First-principles data

[rev-vdW-DF2] *RuCl4 + *AlH3 → *AlH3Cl + *RuCl3 on Al-terminated RuAl(100): r(Ru···Cl) of the scissile bond in the transition structure = 3.10 Å, Cl-Al bond length in the transition state (forming bond) = 3.23 Å, absolute value of the transition-state imaginary frequency, frozen slab = 112 cm^-1, net charge on the adsorbate at the saddle point (Bader partitioning) = -3.32 e, zero-point vibrational energy correction to the forward reaction barrier = -0.01 eV
[rev-vdW-DF2] RuCl(CO)(a) → Ru(CO)(a) + Cl(a) on the Ru(0001) facet: r(Ru···Cl) of the scissile bond in the transition structure = 3.11 Å, absolute value of the transition-state imaginary frequency, frozen slab = 70 cm^-1, net charge on the adsorbate at the saddle point (Bader partitioning) = -0.66 e, zero-point vibrational energy correction to the forward reaction barrier = -0.01 eV